Calculated properties

| Formula | System | Method | Remark | Result |
|---|---|---|---|---|
| HCO adsorbed on the Mo(111) surface | - | r2SCAN+rVV10//rev-vdW-DF2 | the same calculation in rev-vdW-DF2 missed its lab check | formation energy relative to CH4(g), H2O(g) and H2(g) 0.83 eV |
| interstitial H in amorphous In-Zn-O with an In/Zn atomic ratio of 1/2 | 156-atom model no. 5 | HSE06 (relaxed in HSE06) | a learned potential made the glass; the activation energy is too high, to judge by measurements | macroscopic migration barrier, highest saddle on the easiest long-range path minus deepest-site energy, q = +1 1.33 eV |